{"compound": "Li4UO5", "space_group": "#87", "method": "r2SCAN meta-GGA", "c-axis electron effective mass [m_0]": 49}
{"compound": "BaAcPuO6", "space_group": "#163", "method": "r2SCAN meta-GGA", "electron effective mass in the ab plane [m_0]": 11, "c-axis electron effective mass [m_0]": 17}
{"compound": "LiCaMnCl5", "space_group": "#15", "method": "r²SCAN+U+rVV10", "conduction-band effective mass along b [m_0]": 3.4, "electron eff. mass (5° off the (100) normal) [m_0]": 4.2, "electron effective mass in a direction tilted 5 degrees from the c axis [m_0]": 6.5}
{"compound": "BaMgSbF", "space_group": "#129", "method": "r²SCAN+rVV10", "electron effective mass in the ab plane [m_0]": 0.32, "c-axis electron effective mass [m_0]": 0.72}
{"compound": "CsPbPO4", "space_group": "Pnma", "method": "r2SCAN meta-GGA", "conduction-band effective mass along b [m_0]": 0.78, "me* along a [m_0]": 1.4, "c-axis electron effective mass [m_0]": 1.6}
{"compound": "TlPbBiCl6", "space_group": "P-31c", "method": "r²SCAN+rVV10", "electron effective mass in the ab plane [m_0]": 0.61, "c-axis electron effective mass [m_0]": 1.3}
{"compound": "Rb2Zn3PdF12", "space_group": "#166", "method": "r2SCAN meta-GGA", "electron effective mass in the ab plane [m_0]": 10, "c-axis electron effective mass [m_0]": 4.5}
{"compound": "Zn2P2S6", "space_group": "#12", "method": "r²SCAN+rVV10", "me* (3° from [100]) [m_0]": 0.26, "conduction-band effective mass along b [m_0]": 0.27, "me* at 3° from the ab-plane normal [m_0]": 0.86}